Computed values

Formula & System & Method & Remark & E$_B$(W 4f7/2) (E$_F$ = 0, calibrated to one experimental line) [eV] & XPS chemical shift of W 4f7/2 from the substrate component [eV] \\
\hline
adsorbate-free W(110) & surface W atom (bonded to 10 W, and to 2 C of the adsorbate; level with the adsorbate-free surface's top heavy atom; one of 2 alike) beside reacted hexafluorobutadiene (split into 3 × F (on W) and C4F3 (on W)), θ = 0.88 nm⁻² & RPBE ΔSCF on r²SCAN+rVV10 geometries & its lab check passed, but had no case like this; other products may be lower & 31.16 & -0.23 \\